First-principles data

At the r²SCAN level, chlorine at the (110) twist boundary (Σ3) of bcc molybdenum (substituting for Mo, 1.19 solute atoms per nm²) shows a shortest chlorine-molybdenum distance of 2.43 Å, a chlorine solute charge by Bader partitioning of -0.81 e and an additional expansion perpendicular to the boundary plane vs. the clean boundary of 0.00 Å.